* Al(CH$_2$CHCH$_2$)I on Al/Rh-terminated RhAl(110): rev-vdW-DF2 r(Al–I) within the adsorbate 2.68 angstrom